First-principles data

[PBEsol] orthorhombic La2CuO4: density of states within about 0.4 eV of the Fermi energy = 0.153 states/eV per atom
[BLYP] orthorhombic La2 Mg1 (Fmmm): density of states within about 0.4 eV of the Fermi energy = 1.263 states/eV per atom
[PBEsol] cubic Fe1 Hf1 In1 Rh1 (F-43m), silicon-for-indium substitution (SiIn), 1 of 8 replaced: density of states within about 0.4 eV of the Fermi energy = 0.539 states/eV per atom
[rMS-RPBEl] tetragonal Bi1 La14 Mg1 (P4/mmm): density of states within about 0.4 eV of the Fermi energy = 1.384 states/eV per atom